Calculated properties

W2Mo2S7Se (space group P3m1) was studied in r²SCAN, where its calculated direct gap Eg,dir equals 1.382 eV.

ScGaN2 (space group R-3m) (+2.4% uniaxial strain along [11-20], other dimensions held) was studied in r2SCAN+rVV10, where its calculated direct gap Eg,dir equals 3.058 eV.

Within HSE06, ZnCdMg2Se4 (space group P-4m2) (+1% (110) biaxial strain) is found to have a calculated direct gap Eg,dir of 2.601 eV.

SnCsSe3 (space group P-1) was studied in TASK, where its calculated direct gap Eg,dir equals 2.094 eV.

Within HSE06, Zn3Cd2In2S8 (space group F222) (-1.2% biaxial strain in the (001) plane) is found to have a calculated direct gap Eg,dir of 2.330 eV, a strain energy Es of 1.465 meV atom⁻¹ and a mean in-plane stress σ∥ (positive = tensile) of -0.846 GPa.

Within B1WC, Ga5In3Se5S3 (space group P3m1) (-0.75% (0001) biaxial strain) is found to have a calculated direct gap Eg,dir of 1.766 eV.

PbSi7C8 (space group F-43m) was studied in mBJ, where its calculated direct gap Eg,dir equals 2.154 eV.

Experimentally, MoSe2 (2H, P63/mmc) has a smallest direct gap of 1.69 eV (single crystal, 77 K, A exciton series limit, E perpendicular to c, exciton absorption series). Within M11, 3R-MoSe2 (space group R3m) is found to have a calculated direct gap Eg,dir of 6.012 eV.

ZnBeTe2 (space group R3m) (+1.5% (0001) biaxial strain) was studied in GLLB-SC, where its calculated direct gap Eg,dir equals 2.858 eV.

AuBa2P (space group Fm-3m) was studied in HSE06, where its calculated direct gap Eg,dir equals 1.272 eV.

Within r2SCAN+D3(BJ), WRb2O2F4 (space group C2/m) (same cell size and shape as K2WO2F4) is found to have a calculated direct gap Eg,dir of 2.830 eV.

Ga2AlBP4 (space group R3m) was studied in HSE06, where its calculated direct gap Eg,dir equals 1.652 eV.

Within DD-r2SCANH, Ca4AsTe2Cl (space group I4/mmm) is found to have a calculated direct gap Eg,dir of 2.731 eV.

Within HSE06, CdLi2SiSe4 (space group I-4) is found to have a calculated direct gap Eg,dir of 3.515 eV.

potassium aurate(III) (space group Cmcm) (-1.5% (001) biaxial strain) was studied in PBEsol+D3(BJ), where its calculated direct gap Eg,dir equals 1.883 eV.

Within LDA, ordered Ga0.2Al0.8N (space group I4/m) (at 16 GPa) is found to have a calculated direct gap Eg,dir of 4.138 eV.

Within TM, Ga2InN3 (space group Imm2) is found to have a calculated direct gap Eg,dir of 0.661 eV.

Within WC, BaGeS2 (space group Pm) is found to have a calculated direct gap Eg,dir of 1.009 eV.

AuLaSrS3 (space group Cmcm) (same cell size and shape as SrYAuS3) was studied in HSE06, where its calculated direct gap Eg,dir equals 2.473 eV.

K3RbCu2Sb2 (space group Pm) was studied in HISS, where its calculated direct gap Eg,dir equals 2.050 eV and its orientationally averaged effective hole mass (harmonic average) equals 1.478 m_0.

Zn2CdSSe2 (space group Cm) (+2% [100] uniaxial strain) was studied in r²SCAN, where its calculated direct gap Eg,dir equals 1.492 eV.

Within r²SCAN, BaSrAg2P2 (space group P-3m1) is found to have a calculated direct gap Eg,dir of 0.695 eV.

Ca2Ba2Sb2O (space group I4/mmm) was studied in r²SCAN, where its calculated direct gap Eg,dir equals 0.759 eV.

Within r2SCANh, Na2Rb4PAs (space group P-6m2) (same cell size and shape as K4Na2PAs) is found to have a calculated direct gap Eg,dir of 1.240 eV.